Calculated properties

[DFT (r2SCAN)] Ba6AmO8 [Fm-3m]: DOS effective mass m_d* of the conduction band = 4.5 m0, 300 K effective density of conduction-band states N_C = 2.4e+20 cm^-3, CB1–CB2 separation within the CBM spin channel = 0.06 eV, energy distance to the bottom of the conduction band of opposite spin = 1.03 eV, hole mass = 3.6 m0, effective hole mass for density of states calculations = 2.1 m0
[r2SCAN+U] Mg2SnVO6 [P1]: DOS effective mass m_d* of the conduction band = 1.3 m0, 300 K effective density of conduction-band states N_C = 3.6e+19 cm^-3, CB1–CB2 separation within the CBM spin channel = 0.46 eV, energy distance to the bottom of the conduction band of opposite spin = 0.71 eV, hole mass = 13 m0, effective hole mass for density of states calculations = 9.6 m0
[DFT (r2SCAN)] BiTiRuO6 [P312]: DOS effective mass m_d* of the conduction band = 3.6 m0, 300 K effective density of conduction-band states N_C = 1.7e+20 cm^-3, CB1–CB2 separation within the CBM spin channel = 0.12 eV, hole mass = 0.63 m0, effective hole mass for density of states calculations = 0.60 m0, N_v at 300 K = 1.2e+19 cm^-3
[DFT (r2SCAN)] LiCuScF6 [P42nm]: DOS effective mass m_d* of the conduction band = 27 m0, 300 K effective density of conduction-band states N_C = 3.6e+21 cm^-3, CB1–CB2 separation within the CBM spin channel = 0.00 eV, effective hole mass for density of states calculations = 43 m0, N_v at 300 K = 7e+21 cm^-3, E(VB) − E(VB−1) in the spin channel of the valence-band maximum = 0.00 eV
[DFT (r2SCAN)] LiRa4Bi3O12 [Im-3m]: DOS effective mass m_d* of the conduction band = 0.30 m0, 300 K effective density of conduction-band states N_C = 4.2e+18 cm^-3, E_CB2 − E_CB1 = 3.47 eV, hole mass = 3.2 m0, effective hole mass for density of states calculations = 9.4 m0, N_v at 300 K = 7.2e+20 cm^-3
[DFT (r2SCAN)] Li2MgHfO4 [I-4m2]: DOS effective mass m_d* of the conduction band = 1.1 m0, 300 K effective density of conduction-band states N_C = 3.1e+19 cm^-3, E_CB2 − E_CB1 = 1.05 eV, hole mass = 1.6 m0, effective hole mass for density of states calculations = 4.2 m0, N_v at 300 K = 2.2e+20 cm^-3
[r2SCAN+U] Ba2MgFe2B2P4O18 [P1]: DOS effective mass m_d* of the conduction band = 16 m0, 300 K effective density of conduction-band states N_C = 1.7e+21 cm^-3, CB1–CB2 separation within the CBM spin channel = 0.49 eV, energy distance to the bottom of the conduction band of opposite spin = 0.43 eV, effective hole mass for density of states calculations = 13 m0, N_v at 300 K = 1.1e+21 cm^-3
[r2SCAN+rVV10] Rb8Au2O3 [C2/m]: DOS effective mass m_d* of the conduction band = 0.52 m0, 300 K effective density of conduction-band states N_C = 9.4e+18 cm^-3, E_CB2 − E_CB1 = 0.56 eV, hole mass = 12 m0, effective hole mass for density of states calculations = 13 m0, N_v at 300 K = 1.1e+21 cm^-3
[r2SCAN+rVV10] Cs2AgPdCl5 [P4/mmm]: DOS effective mass m_d* of the conduction band = 0.50 m0, 300 K effective density of conduction-band states N_C = 8.7e+18 cm^-3, E_CB2 − E_CB1 = 4.34 eV, hole mass = 0.51 m0, effective hole mass for density of states calculations = 0.99 m0, N_v at 300 K = 2.5e+19 cm^-3
[DFT (r2SCAN)] Cu3VTe3Se [R3m]: DOS effective mass m_d* of the conduction band = 4.6 m0, 300 K effective density of conduction-band states N_C = 2.5e+20 cm^-3, E_CB2 − E_CB1 = 0.00 eV, hole mass = 0.48 m0, effective hole mass for density of states calculations = 0.46 m0, N_v at 300 K = 7.9e+18 cm^-3
[DFT (r2SCAN)] ScCrPoO6 [P-31c]: DOS effective mass m_d* of the conduction band = 9.1 m0, 300 K effective density of conduction-band states N_C = 6.8e+20 cm^-3, CB1–CB2 separation within the CBM spin channel = 0.00 eV, hole mass = 2.6 m0, effective hole mass for density of states calculations = 5.0 m0, N_v at 300 K = 2.8e+20 cm^-3
[DFT (r2SCAN)] Sr2CaWO6 [Pmmn]: DOS effective mass m_d* of the conduction band = 2.7 m0, 300 K effective density of conduction-band states N_C = 1.1e+20 cm^-3, E_CB2 − E_CB1 = 0.00 eV, hole mass = 2.2 m0, effective hole mass for density of states calculations = 5.3 m0, N_v at 300 K = 3.1e+20 cm^-3
[r2SCAN+rVV10] Na2CaPbBr6 [R3]: DOS effective mass m_d* of the conduction band = 1.5 m0, 300 K effective density of conduction-band states N_C = 4.7e+19 cm^-3, E_CB2 − E_CB1 = 0.26 eV, hole mass = 3.8 m0, effective hole mass for density of states calculations = 9.0 m0, N_v at 300 K = 6.8e+20 cm^-3
[DFT (r2SCAN)] SrSnTa2O7 [I-4m2]: DOS effective mass m_d* of the conduction band = 1.2 m0, 300 K effective density of conduction-band states N_C = 3.2e+19 cm^-3, E_CB2 − E_CB1 = 0.11 eV, hole mass = 1.1 m0, effective hole mass for density of states calculations = 2.1 m0, N_v at 300 K = 7.7e+19 cm^-3
[r2SCAN+rVV10] Ca3As4 [Fdd2]: DOS effective mass m_d* of the conduction band = 0.38 m0, 300 K effective density of conduction-band states N_C = 6e+18 cm^-3, E_CB2 − E_CB1 = 0.12 eV, hole mass = 1.3 m0, effective hole mass for density of states calculations = 2.8 m0, N_v at 300 K = 1.2e+20 cm^-3
[DFT (r2SCAN)] InS [Pnnm]: DOS effective mass m_d* of the conduction band = 0.69 m0, 300 K effective density of conduction-band states N_C = 1.4e+19 cm^-3, E_CB2 − E_CB1 = 0.48 eV, hole mass = 0.62 m0, effective hole mass for density of states calculations = 1.1 m0, N_v at 300 K = 2.7e+19 cm^-3
[r2SCAN+rVV10] Ba2Cu2ZrSe5 [C2/m]: DOS effective mass m_d* of the conduction band = 0.66 m0, 300 K effective density of conduction-band states N_C = 1.4e+19 cm^-3, E_CB2 − E_CB1 = 1.22 eV, hole mass = 0.66 m0, effective hole mass for density of states calculations = 0.70 m0, N_v at 300 K = 1.5e+19 cm^-3
[DFT (r2SCAN)] Sr5CrN5 [C2/m]: DOS effective mass m_d* of the conduction band = 1.4 m0, 300 K effective density of conduction-band states N_C = 4.3e+19 cm^-3, E_CB2 − E_CB1 = 0.63 eV, hole mass = 1.3 m0, effective hole mass for density of states calculations = 3.0 m0, N_v at 300 K = 1.3e+20 cm^-3
[DFT (r2SCAN)] KIrTeO6 [Imma]: DOS effective mass m_d* of the conduction band = 1.3 m0, 300 K effective density of conduction-band states N_C = 3.8e+19 cm^-3, CB1–CB2 separation within the CBM spin channel = 0.00 eV, hole mass = 3.0 m0, effective hole mass for density of states calculations = 4.0 m0, N_v at 300 K = 2e+20 cm^-3
[r2SCAN+rVV10] RbNaPuBr6 [P-31c]: DOS effective mass m_d* of the conduction band = 13 m0, 300 K effective density of conduction-band states N_C = 1.2e+21 cm^-3, CB1–CB2 separation within the CBM spin channel = 0.00 eV, energy distance to the bottom of the conduction band of opposite spin = 1.13 eV, hole mass = 5.9 m0, effective hole mass for density of states calculations = 3.3 m0
[DFT (r2SCAN)] cubic perovskite KMgH3: DOS effective mass m_d* of the conduction band = 0.37 m0, 300 K effective density of conduction-band states N_C = 5.7e+18 cm^-3, E_CB2 − E_CB1 = 2.99 eV, hole mass = 0.76 m0, effective hole mass for density of states calculations = 1.8 m0, N_v at 300 K = 5.9e+19 cm^-3
[r2SCAN+U] Ca8Mg5Fe2Si16O48 [C2]: DOS effective mass m_d* of the conduction band = 18 m0, 300 K effective density of conduction-band states N_C = 2e+21 cm^-3, CB1–CB2 separation within the CBM spin channel = 0.00 eV, effective hole mass for density of states calculations = 10 m0, N_v at 300 K = 8.2e+20 cm^-3, E(VB) − E(VB−1) in the spin channel of the valence-band maximum = 0.01 eV
[DFT (r2SCAN)] Rb2ZnSn [Cmcm]: DOS effective mass m_d* of the conduction band = 1.1 m0, 300 K effective density of conduction-band states N_C = 2.8e+19 cm^-3, E_CB2 − E_CB1 = 0.29 eV, hole mass = 1.2 m0, effective hole mass for density of states calculations = 1.5 m0, N_v at 300 K = 4.4e+19 cm^-3
[r2SCAN+rVV10] Tl2PuSbSe4 [P2/m]: DOS effective mass m_d* of the conduction band = 0.59 m0, 300 K effective density of conduction-band states N_C = 1.1e+19 cm^-3, CB1–CB2 separation within the CBM spin channel = 0.13 eV, hole mass = 8.6 m0, effective hole mass for density of states calculations = 4.0 m0, N_v at 300 K = 2e+20 cm^-3
[r2SCAN+rVV10] Pb2TbUS6 [R3]: DOS effective mass m_d* of the conduction band = 7.4 m0, 300 K effective density of conduction-band states N_C = 5e+20 cm^-3, CB1–CB2 separation within the CBM spin channel = 0.03 eV, effective hole mass for density of states calculations = 17 m0, N_v at 300 K = 1.8e+21 cm^-3, E(VB) − E(VB−1) in the spin channel of the valence-band maximum = 0.14 eV
[r2SCAN+U] Rb4U3NpO12 [I4/mmm]: DOS effective mass m_d* of the conduction band = 14 m0, 300 K effective density of conduction-band states N_C = 1.3e+21 cm^-3, CB1–CB2 separation within the CBM spin channel = 0.15 eV, effective hole mass for density of states calculations = 18 m0, N_v at 300 K = 1.9e+21 cm^-3, E(VB) − E(VB−1) in the spin channel of the valence-band maximum = 0.39 eV
[DFT (r2SCAN)] RbLaGe(CN2)4 [I-4]: DOS effective mass m_d* of the conduction band = 1.2 m0, 300 K effective density of conduction-band states N_C = 3.3e+19 cm^-3, E_CB2 − E_CB1 = 0.46 eV, hole mass = 1.6 m0, effective hole mass for density of states calculations = 1.6 m0, N_v at 300 K = 4.9e+19 cm^-3
[DFT (r2SCAN)] PbRuF6 [P-1]: DOS effective mass m_d* of the conduction band = 4.7 m0, 300 K effective density of conduction-band states N_C = 2.5e+20 cm^-3, CB1–CB2 separation within the CBM spin channel = 0.01 eV, energy distance to the bottom of the conduction band of opposite spin = 1.20 eV, hole mass = 3.0 m0, effective hole mass for density of states calculations = 3.3 m0
[r2SCAN+rVV10] RbSnCl2F [P21/m]: DOS effective mass m_d* of the conduction band = 0.82 m0, 300 K effective density of conduction-band states N_C = 1.9e+19 cm^-3, E_CB2 − E_CB1 = 0.51 eV, hole mass = 1.7 m0, effective hole mass for density of states calculations = 3.7 m0, N_v at 300 K = 1.8e+20 cm^-3
[r2SCAN+rVV10] H4B2O4 [P21/c]: DOS effective mass m_d* of the conduction band = 1.5 m0, 300 K effective density of conduction-band states N_C = 4.8e+19 cm^-3, E_CB2 − E_CB1 = 0.19 eV, hole mass = 5.8 m0, effective hole mass for density of states calculations = 13 m0, N_v at 300 K = 1.2e+21 cm^-3
[DFT (r2SCAN)] KAlF4 [P21/m]: DOS effective mass m_d* of the conduction band = 0.57 m0, 300 K effective density of conduction-band states N_C = 1.1e+19 cm^-3, E_CB2 − E_CB1 = 2.02 eV, hole mass = 8.0 m0, effective hole mass for density of states calculations = 15 m0, N_v at 300 K = 1.4e+21 cm^-3
[DFT (r2SCAN)] Sr2AgAuO4 [C2/m]: DOS effective mass m_d* of the conduction band = 3.4 m0, 300 K effective density of conduction-band states N_C = 1.5e+20 cm^-3, E_CB2 − E_CB1 = 1.74 eV, hole mass = 0.84 m0, effective hole mass for density of states calculations = 3.2 m0, N_v at 300 K = 1.4e+20 cm^-3